PtGaGe [F-43m] by r2SCAN+SOC => density of states within about 0.4 eV of the Fermi level 0.293 states/eV per atom